DFT results

Ga$_{3}$SbAs$_{2}$ in I$\bar{4}$m2 was studied in r2SCANh, where its mean atomic volume equals 24.5 A^3/atom. Within r2SCAN, Ca$_{3}$InO in Pm$\bar{3}$m is found to have a mean atomic volume of 23.1 A^3/atom. Ca2HgF6 in Immm (-2.4% biaxial strain in the (001) plane) was studied in r2SCAN, where its mean atomic volume equals 13.4 A^3/atom. Within PBEsol, Ag$_{2}$HgSnSTe$_{3}$ in Cm (at 8 GPa) is found to have a mean atomic volume of 24.1 A^3/atom. Within SevenNet-0 (machine-learned potential), MgSc$_{2}$SiO$_{6}$ in R3 is found to have a mean atomic volume of 10.3 A^3/atom. Within r2SCAN, TiNb$_{2}$Ru$_{2}$N$_{5}$ in P3m1 is found to have a mean atomic volume of 10.5 A^3/atom. La$_{2}$Rh in Pnnm was studied in r2SCAN+SOC, where its mean atomic volume equals 32.9 A^3/atom. WPt$_{5}$ in P$\bar{6}$2m (at 1.5 GPa) was studied in HSE12s, where its mean atomic volume equals 14.9 A^3/atom. Within PET-OMAD-S (machine-learned potential), TaZr$_{2}$CN$_{2}$ in Imm2 is found to have a mean atomic volume of 11.6 A^3/atom. Within r2SCAN, MgHgO2 in C2/c is found to have a mean atomic volume of 13.0 A^3/atom. Within LDA, Cd4SSe2Te in R3m (-2% biaxial strain in the (10-10) plane) is found to have a mean atomic volume of 27.6 A^3/atom. MgAg$_{2}$Sn in P4/mmm was studied in r2SCAN, where its mean atomic volume equals 19.4 A^3/atom.